According to transition-state theory on r2SCAN+rVV10 (no better than guessing on published processes), the initial uptake of bis(ethylcyclopentadienyl)ruthenium after the inhibitor butanal (100 Pa; a layer with a one-molecule gap in each cell wherever it stays) on bare Ru(0001) versus amorphous HfO2 with 6.7 OH per nm² (precursor at 10 Pa) (remark: this method missed its lab check on sticking probabilities; first steps on ideal surfaces, not a film's selectivity; one patch of a glass that a learned potential made; the limits are for a further step that takes 1 s or no time; this approach missed its lab check on selectivity; uptake on HfO2 is rough; uptake on Ru(0001) may be too high) has a lower bound on the uptake rate on Ru(0001) relative to that on HfO₂ at 150 °C, as log10 of 0.0 and an upper limit of the log10 uptake-rate ratio Ru(0001)/HfO₂ at 150 °C of 15.3.